formula; case; functional; remark; result
reaction SiCl2SiCl3* → SiCl3* + SiCl2* on Si-terminated C54-TiSi2(111) precovered with 8.8 Si per nm²; 1.36 nm² cell; r2SCAN+rVV10//rev-vdW-DF2; not checked against measurements; reaction energy E_rxn, non-interacting separate adsorbates -0.38 eV
clean (0001) surface of ruthenium; "reaction [C4H9S]* + RuCp2 → C5H5* + [C4H9S]Ru(C5H5) (RuCp2 = bis(cyclopentadienyl)ruthenium) at a full inhibitor layer of butanethiol (bound by BuSH → C4H9S* + ½ H2; 5.7 per nm²), 1.57 nm² cell"; optB88-vdW//r2SCAN+rVV10; not checked against measurements; reaction energy including product desorption, relative to the separated reactants 2.99 eV
*CH₃NCH₂ → *CH₂NCH₂ + *H on the Al/Co-terminated CoAl(110) facet; -; rev-vdW-DF2; not checked against measurements; reaction energy E_rxn, non-interacting separate adsorbates -0.06 eV
clean (110) surface of tungsten; "reaction Mo(NMe2)4 → Mo(NMe2)3* + NMe2* (Mo(NMe2)4 = tetrakis(dimethylamido)molybdenum) at a full inhibitor layer of butanethiol (bound by BuSH → C4H9* + S* + ½ H2; 2.7 per nm²), less one molecule per cell,, 1.48 nm² cell"; rev-vdW-DF2//r2SCAN+rVV10; "not checked against measurements; the inhibitors move aside, over an unknown barrier"; reaction energy from the separated reactants to the adsorbed products -1.91 eV
reaction Ir(EtCp)(cod)* → Ir(EtCp)* + cod* on Ir(211); cod: 1,5-cyclooctadiene; r2SCAN+rVV10//rev-vdW-DF2; this method puts whole depositions too far uphill; reaction energy E_rxn, non-interacting separate adsorbates -1.68 eV
methylated amorphous SiO2 (a model of SiOCH), with 2.8 Si-CH3 and 1.4 OH per nm²; reaction O-H* + SiMe2Cl2 → O-SiMe2Cl* + HCl (SiMe2Cl2 = dichlorodimethylsilane), 1.45 nm² cell; HSE06-D3(BJ)//r2SCAN+rVV10; "not checked against measurements; one patch of a glass that a learned potential made; the slab may have a lower form"; "reaction energy from the separated reactants to the adsorbed products -0.83 eV; reaction energy including product desorption, relative to the separated reactants -0.49 eV; product desorption energy 0.33 eV"
fluorinated β-Ga₂O₃ (010) surface with an F coverage of 11.6 nm⁻²; "ligand transfer F* + Al(CH3)3 → CH3* + AlF(CH3)2, which hands CH3 to a top Ga atom (originally bonded to 3 F and 2 O; already with 2 CH3 in place of as many F; already 2.8 Å from its original site), 1.37 nm² cell"; RPBE//r2SCAN+rVV10; "not checked against measurements; a surface atom is also pulled from its site; other bonds change too; the surface is metastable, as it has a lower form"; "reaction energy at infinite separation of both reactants and products -0.39 eV; desorption energy (E_des) of the gas-phase product -0.66 eV"
otherwise clean Si(001)-2×1, with its top layer of Ge; "reaction SiH2CH3* → SiH2* + CH3* (decomposition of an adsorbed fragment; the group's CH3 moves to a surface Ge atom that is two bonds from its site, and its Si atom bonds to a surface Ge atom that is two bonds from its site) at the two atoms of one dimer (Ge-SiH2CH3 and Ge-H), 2.36 nm² cell"; rev-vdW-DF2//r2SCAN+rVV10; not checked against measurements; ΔE_rxn, product at the best site found 0.01 eV
surface reaction CH₂CH* + O* ⟶ CH₂C* + OH* on the Mo(111) slab; -; rev-vdW-DF2; not checked against measurements; reaction energy E_rxn, non-interacting separate adsorbates 0.14 eV
reaction between adsorbed Si₂H₆ and one chlorine adatom yielding surface-bound SiH₃SiH₂ and HCl on the Si-terminated (011) face of PtSi (axes chosen so that b < a < c); -; optB88-vdW//rev-vdW-DF2; not checked against measurements; reaction energy E_rxn, non-interacting separate adsorbates 0.60 eV
reaction Ta((CH3)3CN)(N(CH3)2)(NH)* → Ta((CH3)3CN)(NH)* + N(CH3)2* on N-terminated ε-TaN(10-11); -; RPBE//rev-vdW-DF2; this method puts whole depositions too far uphill; reaction energy E_rxn, non-interacting separate adsorbates 0.42 eV
reaction Mo((CH3)3CN)2(N(CH3)2)* → Mo((CH3)3CN)2* + N(CH3)2* on Si-terminated hexagonal MoSi2(10-11); -; rev-vdW-DF2; this method puts whole depositions too far uphill; reaction energy E_rxn, non-interacting separate adsorbates -0.49 eV
reaction Ti(N(CH3)2)2CpN* → Ti(N(CH3)2)2(Cp)* + N* on N/Ti-terminated TiN(100); -; optB88-vdW//rev-vdW-DF2; this method puts whole depositions too far uphill; reaction energy E_rxn, non-interacting separate adsorbates 1.58 eV
reaction cyclo[CH2CHCHCHCHCH]* → C6H6* + H* on Rh(111) precovered with 7.9 CO per nm²; 1.01 nm² cell; optB88-vdW//rev-vdW-DF2; not checked against measurements; reaction energy E_rxn, non-interacting separate adsorbates -0.55 eV
splitting of chemisorbed SiHCl₃ into adsorbed SiHCl₂ and a chlorine adatom on Si-terminated NbSi₂(101̄2); -; r2SCAN+rVV10//rev-vdW-DF2; not checked against measurements; reaction energy E_rxn, non-interacting separate adsorbates -1.18 eV
clean (111) surface of copper; "reaction [C4H9S]* + Hf(OtBu)4 → OtBu* + [C4H9S]Hf(OtBu)3* (Hf(OtBu)4 = tetrakis(tert-butoxo)hafnium) at a full inhibitor layer of butanethiol (bound by BuSH → C4H9S* + ½ H2; 6.1 per nm²), less one molecule per cell,, 1.48 nm² cell"; r2SCAN+rVV10; "not checked against measurements; a product has no bond to the surface, and might desorb; a surface atom is drawn up, over an unknown barrier; the separated products may be too high"; reaction energy including product desorption, relative to the separated reactants 4.57 eV